Computed values

compound	space group	case	functional	remark	EA [eV]
vacancy-ordered double perovskite rubidium hexabromopalladate(110) slab	Fm-3m, no. 225	14.6 Å thick film	HISS	-	5.55
Al1 Ga2 In1 P4(11-20) slab	P3m1, no. 156	7.8 Å thick film	DFT (PBEsol)	-	3.92
In3NP2	Imm2	(010) surface, 11.9 Å film	HSE06 hybrid DFT	-	4.92
Sb1 Se2	C2/m, no. 12	isolated sheet, 2 layers thick	revTPSS	-	4.07
terbium oxytelluride (Tb2O2Te)	I4/mmm, no. 139	(101) face, 3.7 Å thick film	HSE06 hybrid DFT	-	1.48
Ga3 In1 S1 Se3	-	neutral missing Se atom (next to 3 Ga) in a sheet, 48 atoms per supercell	HSE06 hybrid DFT	doubtful	4.27
At	Cmce	sheet, 1 layer	HSE06+D3	-	4.70
Au1 Rb1 S2(100) slab	Cmcm, no. 63	8.5 Å thick film	r2SCAN meta-GGA	-	3.90